Calculated properties

At the DFT (r2SCAN) level, a Zn atom (bonded to 3 O and 1 H; to 4 O without the defect; 1.86 Å from the defect) at an O vacancy holding two H (charge +2; as one H on metal and a hydroxyl; the missing O was bonded to 1 Ga and 3 Zn; nearest metals Ga at 1.8 Å, Zn at 1.9 Å, Zn at 2.5 Å, Ga at 3.2 Å and Zn at 3.2 Å) in amorphous Ga-Zn mixed oxide with a molar Ga-to-Zn ratio of 1:5 (remark: not checked against measurements; a learned potential made the glass; without the cell's charged background, about 0.2 eV higher per unit of positive charge; with the core hole its sign may differ) shows a Zn 1s binding energy shift in the initial-state approximation, relative to the Zn mean in the pristine film of 1.02 eV and an initial-state contribution to the Zn 1s binding energy shift, referenced to the same atom with no defect present of 0.61 eV.

At the DFT (r2SCAN) level, BeO (space group P6₃mc) (wurtzite structure, in shear on (10-10) along [-12-10], other stresses relaxed) shows a ρv² of the slowest elastic wave under 24.5% shear strain of 33.4 GPa.

According to binary-encounter-Bethe (BEB) theory on G0W0 levels//ωB97X-D3(BJ), gaseous RhHF2 (name: difluorohydridorhodium) (remark: not checked against measurements) has a 12 eV total electron ionisation (EI) cross-section of 0.0546 Å², a 15 eV total electron ionisation (EI) cross-section of 0.544 Å², a 20 eV total electron ionisation (EI) cross-section of 2.16 Å², a 30 eV total electron ionisation (EI) cross-section of 4.63 Å², a 50 eV total electron ionisation (EI) cross-section of 6.96 Å² and a 70 eV total electron ionisation (EI) cross-section of 7.82 Å².

According to RPBE, ordered Pd-for-W substitution (1 per 16 W sites) in W (space group Im3̄m) (neutral W15Pd cell of symmetry Pm-3m, in tension along [100], other stresses relaxed) has a σ_true at 1% tensile strain of 3.04 GPa, a σ_true at 2.5% tensile strain of 7.14 GPa, a σ_true at 5% tensile strain of 13.0 GPa, a σ_true at 7.5% tensile strain of 17.3 GPa, a σ_true at 10% tensile strain of 19.4 GPa and a σ_true at 12.5% tensile strain of 20.2 GPa.

At the ωB97M-V//ωB97X-D3(BJ) level, the gas-phase oxidative addition Ru(chd)(CO)2 + GeH4 → RuH(GeH3)(chd)(CO)2 (chd: 1,3-cyclohexadiene) (remark: this method missed its lab check on transition metals' reaction enthalpies; a species has a lower, rearranged form) shows a H(products) − H(reactants) at 298 K of -110.4 kJ/mol, a Gibbs free energy of the products relative to the reactants at 100 °C and 1 bar of -52.2 kJ/mol, a Gibbs free energy of the products relative to the reactants at 200 °C and 1 bar of -36.4 kJ/mol, a Gibbs free energy of the products relative to the reactants at 300 °C and 1 bar of -20.7 kJ/mol and a Gibbs free energy of the products relative to the reactants at 400 °C and 1 bar of -5.3 kJ/mol.

At the ωB97M-V/SMD//B3LYP-D4 with no outer waters level, the reaction [VO(H₂O)₅]²⁺ + H₂PO₄⁻ ⇌ [VO(H₂PO₄)(H₂O)₄]⁺ + H₂O in aqueous solution (ligand, in any protonation state: phosphate) (remark: this method missed its lab check; the method's mean absolute error on like measurements is 9.3 log units) shows a log10 of the stability constant at 25 °C of 9.0 and a standard Gibbs free energy of reaction at 25 °C of -51.4 kJ/mol.

According to DFT (r2SCAN), NbP (space group I4₁md) (NbAs-type structure, in shear on (001) along [110], other stresses relaxed) has a min. Nb-P distance at max. stress (neighbors defined at zero strain) of 2.47 Å and a largest separation of initially neighbouring niobium and phosphorus atoms at the highest stress reached of 2.74 Å.

At the transition-state theory with Eckart tunneling on PBE0-D3(BJ)//ωB97X-D3(BJ) level, the gas-phase protolysis Rh(EtCp)(cod) + HCOOH → Rh(HCOO)(cod) + EtCpH (EtCpH: 1-ethylcyclopentadiene, cod: 1,5-cyclooctadiene) (remark: the same calculation in ωB97M-V missed its lab check on rates; part of the path wasn't followed, so the barrier may be higher) shows a log10 rate constant (cm3 molecule-1 s-1, 100 °C, high-P limit) of -27.9, a log10 rate constant (cm3 molecule-1 s-1, 200 °C, high-P limit) of -25.3, a log10 rate constant (cm3 molecule-1 s-1, 300 °C, high-P limit) of -23.5 and a log10 rate constant (cm3 molecule-1 s-1, 400 °C, high-P limit) of -22.2.

At the r2SCAN on r2SCAN+rVV10 geometries level, one NH3 molecule in a-TiSi₂O₆ (at one cell's lowest site, centred 2.26 Å from the nearest atom of the undisturbed glass, closest contact H to O 1.79 Å) (remark: not checked against measurements; a learned potential made the glass; bonds of the glass change) shows an E_sol (vs. free gas, < 0 if bound) of -1.45 eV.

According to harmonic transition-state theory on rev-vdW-DF2, the reaction Al(Me-amd)(C2H5)* → Al(C2H5)* + Me-amd* on Al/Cu-terminated θ-CuAl2(101) (Me-amd: N,N'-dimethylacetamidinate) (remark: this method missed its lab check on barriers; DFT didn't follow the whole path) has a log10 k_fwd (s⁻¹) at 200 °C of 5.2, a log10 k_fwd (s⁻¹) at 300 °C of 6.5, a log10 k_fwd (s⁻¹) at 400 °C of 7.4 and a lg(k_rev/s⁻¹) at 300 °C, site-normalised, unit coverages of 9.2.

According to ωB97M-V/C-PCM//B3LYP-D4 with no outer waters and a literature proton hydration energy, the aqueous acid–base equilibrium [Cd(SO₄)(H₂O)₅] ⇌ [Cd(SO₄)(OH)(H₂O)₃]⁻ + H⁺ + H₂O (ligand, in any protonation state: sulfate) (remark: the same calculation in ωB97M-V/SMD missed its lab check) has an acidity constant pK_a at 25 °C of 10.8.

At the hybrid DFT (HSE06) level, interstitial-type O defect near the boundary of non-crystalline HfO₂ on non-crystalline InGaZn₄O₇ (4.0 Å into the amorphous InGaZn4O7 from interface 2, bonded to 1 O at charge +2, bonded to 4 Zn at charge -2) (remark: one site in one model; a metastable level; this method missed its lab check) shows a -1/-2 CTL referenced to the VBM of amorphous InGaZn₄O₇ of 1.47 eV, a CTL (-1/-2) depth below the a-InGaZn₄O₇ CBM of 1.01 eV, a -1/-2 CTL referenced to the VBM of amorphous HfO₂ of 1.49 eV and a CTL (-1/-2) depth below the a-HfO₂ CBM of 4.06 eV.

At the PBEsol + Landauer transport level, the (1 1 12)[1-10] symmetric tilt grain boundary in C11b WSi2 (remark: the same calculation in r2SCAN missed its lab check on pure metals' clean boundaries; sensitive to the cell, as the crystal has few channels) shows an areal resistance of 12.0 fΩ m², an average reflection probability R of 65.8 % and a Landauer conductance per unit cross-sectional area of 0.05495 ×10¹⁵ S/m².

According to ωB97M-V/SMD//B3LYP-D4, the second intermediate in the aqueous cleavage of the Si-O bond of SiF3-OSi(OH)3 (a cluster model of SiO2) by HF2⁻ (4 further explicit waters, etchant at 1 mol/L, associative path; at this point: adduct) has a Wiberg bond order between the central Si and the leaving O of 0.55, an IAO charge on the central Si atom of 1.98 e and a net atomic charge of the leaving O from IAO population analysis of -1.04 e.

According to HSE06 on r2SCAN geometries, an O atom (neighbours Zn at 1.80 Å (which has 3 O), Ga at 1.89 Å (4 O), Zn at 1.99 Å (5 O), Zn at 2.16 Å (4 O); 3.59 Å from the defect) at an O vacancy (charge +2; the missing O was bonded to 1 Ga and 3 Zn; nearest metals Zn at 2.5 Å, Zn at 2.7 Å, Zn at 2.8 Å, Zn at 2.9 Å and Ga at 3.0 Å) in amorphous Ga-Zn mixed oxide with a molar Ga-to-Zn ratio of 1:2 (remark: such values missed their lab check; a learned potential made the glass; includes a lasting rearrangement of the glass) has a ¹⁷O NMR quadrupolar coupling parameter C_Q of 3.03 MHz and a quadrupolar asymmetry parameter ηQ of 0.64.

At the DFT (r2SCAN) level, a Ga atom (neighbours O at 1.84, 1.85, 1.90 and 2.28 Å; H at 1.59 Å; nearest metal Ga at 2.99 Å; 1.59 Å from the defect) at an O vacancy holding one H (charge +1; as H on metal; the missing O was bonded to 3 Ga; nearest metals Ga at 1.8 Å, Ga at 2.0 Å, Ga at 2.1 Å, Ga at 3.1 Å and Ga at 3.6 Å) in amorphous In-Ga mixed oxide with a molar In-to-Ga ratio of 1:5 (remark: such values missed their lab check; a learned potential made the glass) shows a quadrupole interaction constant C_Q of the ⁷¹Ga nucleus of 7.3 MHz and a quadrupolar asymmetry parameter ηQ of 0.82.